Simulation summary

Formula  Space group  Method  Surface energy [J/m2]
Sr12Nd4O15(100) slab  Im-3m, no. 229  r2SCAN  0.6